DFT results

crystal	symmetry	case	method	remark	result
gaseous CCl	-	name: chloromethylidyne radical	r²SCAN-D4//ωB97X-D3(BJ)	this method's mean absolute error is over its lab check's limit	EA_adiab 1.36 eV
α-Al2O3	R-3c	Ge on Al's site next to interstitial H, charge -1, spin 1/2, about C3 symmetry, nucleus: Al with 6 O at 1.80 to 1.99 Å, 3.83 Å from the atom with the most spin, mean of 3 alike	r²SCAN on HSE06 geometries	the isotropic part lacks core polarization	²⁷Al isotropic hyperfine coupling constant 3.95 MHz; axial part b of the aluminum-27 hyperfine interaction (A∥ = A_iso + 2b) 0.56 MHz
TiCl3⁺ + Br + 2e⁻ channel in electron ionization of gaseous TiCl3Br	-	-	PBE0-D3(BJ)//ωB97X-D3(BJ)	not checked against measurements	Eth (thermochemical, 0 K) 12.12 eV
regular Si-Si bond with added NH near the interface of nitrided SiO2 on Si(001)	-	in the silicon, 1.2 Å away from interface 1	DFT (r2SCAN)	one site in one model; shallow levels aren't counted; a lower structure may be missing	stable charge q for EV ≤ EF ≤ EC of Si 0.00 e
Ca5Pb3	P63/mcm, hexagonal	at the r2SCAN equilibrium geometry	HSE06 + Boltzmann transport with a constant relaxation time	the same calculation in r2SCAN missed its lab check on Hall coefficients for a constant mean free path; so anisotropic that a polycrystal's value can lie far from the mean	ordinary Hall coefficient for B ∥ a and ωcτ ≪ 1 at 295 K (RH < 0 for electrons) -2.47 ×10⁻¹⁰ m³/C; low-field ordinary RH (295 K, H ∥ c) -24.6 ×10⁻¹⁰ m³/C; direction-averaged ordinary low-field Hall coefficient RH at 295 K (negative for electrons) -9.84 ×10⁻¹⁰ m³/C
AlN(0001) with 75% OH and 25% H2O on the top-layer Al sites	-	surface Al atom (bonded to O and 3 N; 1.8 Å below the surface's top heavy atom; one of 12 alike)	r²SCAN on r²SCAN+rVV10 geometries	the slab has an unscreened polarization field; the surface is metastable, as it has a lower form	ground-state Bader charge of Al 2.42 e; Bader charge of Al with the core hole (hole charge included) 2.75 e; range of initial-state Al 2p3/2 core-level shifts among like atoms (max − min) 0.69 eV
Si(110) with H termination away from the reaction site	-	reaction SnCl2(g) → SnCl2* (addition to dangling bonds; the Sn atom bridges the two sites) at two bonded surface atoms (bare Si and bare Si), 1.25 nm² simulation cell	r²SCAN+rVV10	not checked against measurements	E(product) − E(separated reactants) -1.28 eV
the gas-phase dissociative electron attachment e⁻ + WOBr2 → WBr2 + O⁻	-	-	ωB97M-V//ωB97X-D3(BJ)	not checked against measurements; a ground state's spin is unsure	Eth (thermochemical, 0 K) 6.10 eV
IGZO	P2/m, monoclinic	B(i) center, ordered cations, minimum-energy point on the diffusion path	DFT-PBEsol	a rival form or path lies close; not checked against measurements	relaxation volume ΔV_rel of the +3 charge state, Fermi energy at the valence band edge 19.2 Å³; relaxation volume in charge state +3 with the Fermi level at the conduction band minimum 29.1 Å³
breakdown of SiHOH already adsorbed on molybdenum (111) into OH* and SiH*	-	-	harmonic transition-state theory on optB88-vdW//rev-vdW-DF2	the same calculation in rev-vdW-DF2 missed its lab check on barriers	log₁₀ of the forward rate constant kf (s⁻¹) at 200 °C 9.6; log₁₀ of the forward rate constant kf (s⁻¹) at 300 °C 10.2; log₁₀ of the forward rate constant kf (s⁻¹) at 400 °C 10.7; log10 of the site-normalized backward rate constant in s⁻¹ at unit coverages, 300 °C 7.2
reaction CH3N(CH2)CH2CH(CH3)O* + O* → CH3N(CH)CH2CH(CH3)O* + OH* on the Ni(111) surface	-	-	harmonic transition-state theory on r²SCAN+rVV10//rev-vdW-DF2	the same calculation in rev-vdW-DF2 missed its lab check on barriers	log10(kf/s⁻¹) at 200 °C, per site at unit coverages 3.5; log10(kf/s⁻¹) at 300 °C, per site at unit coverages 5.2; log10(kf/s⁻¹) at 400 °C, per site at unit coverages 6.5; log10 of the site-normalized backward rate constant in s⁻¹ at unit coverages, 300 °C 4.0
α-cristobalite SiO2(101) surface with 4.9 single silanol groups per nm²	-	band of the antisymmetric Si-C stretch of CH3 bonded to Si (mixed with the skeletal bend at Si bonded to two C, Cl and O; rock of CH3 bonded to Si; one mode per cell) at the reacting site after the step O-H* + SiMe3Cl → O-SiMe2Cl* + CH4, slab model with a cell area of 1.6 nm²	DFT-PBEsol	the product may have lower forms	mean length of the bonds involved in the stretch 1.845 angstrom
reaction CuCl* → Cu* + Cl* on Al-terminated θ-CuAl2(001) precovered with 6.8 CH3 per nm²	-	periodic surface cell of 1.46 square nanometres	optB88-vdW//rev-vdW-DF2	the same calculation in rev-vdW-DF2 missed its lab check on clean surfaces' barriers; the surface itself rearranges; the layer rearranges into a higher form than its reference, and a lower one may exist; an adsorbed atom has sunk below the surface; the saddle has no imaginary mode on a rigid slab	reverse reaction barrier with respect to separately adsorbed products 0.98 eV
gas-phase reaction Ru(cyclo[CHCHCHCHN])(EtCp) + Si(NH2)4 → Ru(EtCp)(NH2) + Si(NH2)3(cyclo[NCHCHCHCH])	-	second reactant: a molecular model of an amino group; surface modeled: silicon nitride	PW6B95-D3(BJ)//ωB97X-D3(BJ)	not checked against measurements	relative enthalpy ΔH of the singlet TS in step 1 of 2 at 298 K (separated reactants as zero) 79.2 kJ/mol
non-crystalline In–Ga–Zn oxide with [In]:[Ga]:[Zn] = 2:1:1	-	Ga atom (bonded to 4 O at 1.76 to 1.88 Å), pristine structure from quench run 7	DFT (r2SCAN)	such values missed their lab check; a learned potential made the glass	⁷¹Ga NMR quadrupolar coupling parameter C_Q -22.7 MHz; EFG tensor asymmetry 0.42
SiHSiH⁺ + H + 2e⁻ channel in electron ionization of gaseous Si2H3	-	parent molecule: disilenyl radical	CCSD(T)//ωB97X-D3(BJ)	not checked against measurements	Eth (thermochemical, 0 K) 10.27 eV
monoclinic HfO2	P21/c	La on Hf's site, charge +1, spin 1, about C1 symmetry, nucleus: Hf with 7 O at 2.02 to 2.45 Å, 2.05 Å from the atom with the most spin	DD-PBE0 on HSE06 geometries	a lower, rearranged state exists	Voronoi spin population of the atom -0.013 electrons
polar Pca2₁ phase of ZrO2 with 6.25 cat.% Ni and compensating vacancies on 3.12% of O sites	-	stress-free, one Zr30Ni2O62 SQS, homogeneous ferroelectric reversal, oxygen shifting across the cation planes via the Pbcm phase	r²SCAN+rVV10	-	average volume per cation in the transition-state structure 33.24 Å³; theoretical energy band gap (at the transition state) 2.4 eV
Cu(111) (clean) vs. a-SiO2 (4.1 OH nm⁻²)	-	initial uptake of MoCl5 after the inhibitor (dimethylamino)trimethylsilane (100 Pa; a full layer wherever it stays), precursor pressure of 10 Pa	transition-state theory on optB88-vdW//r²SCAN+rVV10 (no better than guessing on published processes)	r2SCAN+rVV10 missed its lab check on sticking probabilities; first steps on ideal surfaces, not a film's selectivity; one patch of a glass that a learned potential made; the slab has a lower form; this approach missed its lab check on selectivity	log10 of the Cu(111)/SiO2 uptake rate ratio at 250 °C 13.7
PH3 on clean Co(0001)	-	adsorbed without dissociation, 1.19/nm²	vdW-DF2	at best metastable, as a reacted form is lower in r2SCAN+rVV10	shortest P(adsorbate)-Co(surface) bond length 2.24 angstrom
elementary step H* + Ta(CH3CH(CH2)CH3)Br4* → CH3CH(CH3)CH3* + TaBr4* on Al3Ta(110) (Al termination)	-	-	harmonic transition-state theory on RPBE//rev-vdW-DF2	-	log10(kf/s⁻¹) at 200 °C, per site at unit coverages 7.3; log10(kf/s⁻¹) at 300 °C, per site at unit coverages 8.4; log10(kf/s⁻¹) at 400 °C, per site at unit coverages 9.2; log10 of the site-normalized backward rate constant in s⁻¹ at unit coverages, 300 °C -9.0
Sc3P	Pnma	r2SCAN structure, axes c < a < b	PBEsol + Boltzmann transport with a constant mean free path	the same calculation in r2SCAN missed its lab check; the mean Hall coefficient's sign depends on the scattering that is assumed	ordinary Hall coefficient for B ∥ a and ωcτ ≪ 1 at 295 K (RH < 0 for electrons) -1.07 ×10⁻¹⁰ m³/C; initial slope dρ_H/dB of the ordinary Hall resistivity for B ∥ b at 295 K (negative if electron-like) -16.5 ×10⁻¹⁰ m³/C; low-field ordinary RH (295 K, H ∥ c) 12.4 ×10⁻¹⁰ m³/C; direction-averaged ordinary low-field Hall coefficient RH at 295 K (negative for electrons) -1.72 ×10⁻¹⁰ m³/C
non-crystalline In–Ga–Zn oxide with [In]:[Ga]:[Zn] = 4:2:3	-	H atom (neighbours Zn at 1.61 Å (which has 3 O), Zn at 2.01 Å (4 O); nearest O at 2.33 and 2.59 Å) at interstitial H (charge -1; as H on metal; nearest metals Zn at 1.6 Å, Zn at 2.0 Å, Ga at 2.5 Å, In at 3.2 Å and In at 3.2 Å)	LAK on r²SCAN geometries	such values missed their lab check, which had only other elements; a learned potential made the glass; usually not the lowest form at this charge	NQCC C_Q for ²H 0.051 MHz; EFG tensor asymmetry 0.25
near-interfacial (V_O + N) defect in the a-Al2O3/bixbyite In2O3(001) heterostructure	-	site in bixbyite In2O3, depth 0.0 Å, origin at interface 1	hybrid DFT (HSE06)	one site in one model; a metastable level; includes a wider rearrangement of the stack; this method missed its lab check	+2/+1 ionization level above the VBM of bixbyite In2O3 1.84 eV; +1/0 ionization level above the VBM of bixbyite In2O3 1.26 eV
Si2* on Ru(10-15)	-	-	optB88-vdW//rev-vdW-DF2	the same calculation in rev-vdW-DF2 missed its lab check; an adsorbate's atoms are at most weakly bonded to each other	ΔEf [SiH4(g)/H2(g) reference] -3.98 eV
glassy Al3O3N	-	reaction Al-O + H2O → Al-OH + H-O of one molecule with one Al-O bond, one site selected as typical, initial bond length 1.79 Å, attacked Al linked to 2 O and 2 N, leaving-group O to 3 Al at 89° and 131° to the bond being broken	r²SCAN+rVV10	barely checked against measurements; a learned potential made the glass; probably about 0.2 eV too low, to judge by coupled cluster on molecules; the search is unsure in glasses with a metal; the attacked bond doesn't fully break	energy of the transition state with respect to the separated reactants (free molecule and glass) 1.72 eV
gaseous SeOF4	-	name: tetrafluorooxoselenium	CCSD(T)//ωB97X-D3(BJ)	not checked against measurements	ionisation energy (vertical) 13.30 eV; IE_ad 12.27 eV; vertical electron affinity (VEA) 1.34 eV; vertical detachment energy (VDE) of the anion 5.12 eV
surface reaction HCO_ads → CO_ads + H_ads on TiN(100), N/Ti termination	-	-	rev-vdW-DF2	this method missed its lab check	intrinsic activation energy of the surface step, from the adsorbed reactant 0.62 eV
surface reaction AlH2_ads → AlH_ads + H_ads on Al3Sc(111), Al/Sc termination	-	-	r²SCAN+rVV10//rev-vdW-DF2	the same calculation in rev-vdW-DF2 missed its lab check	intrinsic activation energy of the surface step, from the adsorbed reactant 0.36 eV
bond scission of adsorbed SiCl3CH3 that gives CH3* and SiCl3* on Si-terminated MoSi2(112) with the tetragonal crystal structure	-	-	harmonic transition-state theory on RPBE//rev-vdW-DF2	a lower path, on which other bonds change too, may exist	log10 of the site-normalized backward rate constant in s⁻¹ at unit coverages, 300 °C -13.4; log10 of the reaction probability per gas-surface collision at 300 °C -23.3
gaseous AlMe(OH2)	-	name: aqua(methyl)aluminium	binary-encounter-Bethe (BEB) theory on Hartree-Fock orbitals with an ωB97M-V threshold	not checked against measurements	peak electron-impact TICS 9.79 Å²; peak position of the electron-impact ionization cross section 58 eV
CF on Ir(111) bearing a (2×2) quarter layer of O at fcc sites	-	adsorbed without dissociation, 0.98/nm²	rev-vdW-DF2	at best metastable, as a reacted form is lower in r2SCAN+rVV10; a bond of the surface opens	shortest C(adsorbate)-Ir(surface) bond length 1.97 angstrom